Formula, System, Theory, Remark, Log10 of the uptake rate on W(110) over that on HfO2 (150 °C), Log10 of the uptake rate on W(110) over that on HfO2 (250 °C), Log10 of the uptake rate on W(110) over that on HfO2 (350 °C)
bare W(110) surface relative to amorphous HfO₂ with 6.7 OH nm⁻², "initial uptake of tris(methylcyclopentadienyl)yttrium with no inhibitor, P_prec = 10 Pa", transition-state theory on optB88-vdW//r2SCAN+rVV10 (no better than guessing on published processes), "r2SCAN+rVV10 missed its lab check on sticking probabilities; first steps on ideal surfaces, not a film's selectivity; one patch of a glass that a learned potential made; this approach missed its lab check on selectivity; uptake on W(110) may be too high", 0.0, 0.0, 0.0